DFT results

Within PET-OMAD-S (machine-learned potential), Hf2AsP (space group R3m) is found to have a shear modulus (Hill average) of 75.81 GPa, a Young's modulus (Hill average) of 192.1 GPa, an elastic constant C11 of 210.7 GPa, an elastic constant C12 of 76.10 GPa, an elastic constant C13 of 111.3 GPa and an elastic constant C33 of 223.6 GPa.